{"compound": "hydrogenated amorphous silicon carbonitride (SiCN:H) with 39% H (modelled as Si36N22C28H54)", "system": "one HCl molecule, at one cell's bottleneck, in a ring of 13 Si, 10 C and 3 N atoms, centred 1.73 Å from the nearest atom of the undisturbed glass, closest contact H to H 1.98 Å, at the transition state", "method": "r²SCAN+rVV10", "remark": "the glass is a bond-switching model; for the intact gas, which may also react with the glass", "q_Bader(molecule) [e]": -0.02, "length of the intramolecular bond (r_intra) [Å]": 1.286, "Δr_max of the host atoms [Å]": 1.35, "glass strain energy [eV]": 0.47}
{"compound": "hydrogenated a-SiC containing 42 atom % H (Si40C44H60 supercell)", "system": "one NH3 molecule, solute at rest in its lowest-energy site in one amorphous cell, centred 2.8 Å from the nearest atom of the solute-free host, minimum solute–host separation r(H–H) = 2.36 Å", "method": "r²SCAN+rVV10", "remark": "the glass is a bond-switching model", "q_Bader(molecule) [e]": -0.01, "maximum bond length in the molecule [Å]": 1.021, "Δr_max of the host atoms [Å]": 0.06, "glass strain energy [eV]": 0.01}
{"compound": "low-density a-SiO2", "system": "one NH3 molecule, transition state with closest guest–host pair H···O at 2.24 Å, in one cell's bottleneck, bounded by a ring of 9 Si plus 9 O and centred 2.58 Å from the nearest atom of the glass without the guest", "method": "r²SCAN+rVV10", "remark": "the glass is a bond-switching model", "q_Bader(molecule) [e]": 0.02, "maximum bond length in the molecule [Å]": 1.019, "Δr_max of the host atoms [Å]": 0.22, "glass strain energy [eV]": 0.14}
{"compound": "non-crystalline SiO2 with 1 mol of OH per 6 mol of Si (simulation cell Si36O75H6)", "system": "one H2O molecule, at rest in the lowest-energy site of one cell, centered 2.35 Å from the nearest atom of the pristine glass, shortest contact O–H 1.59 Å", "method": "r²SCAN+rVV10", "remark": "the glass is a bond-switching model", "q_Bader(molecule) [e]": 0.02, "maximum bond length in the molecule [Å]": 0.975, "Δr_max of the host atoms [Å]": 1.19, "glass strain energy [eV]": 0.18}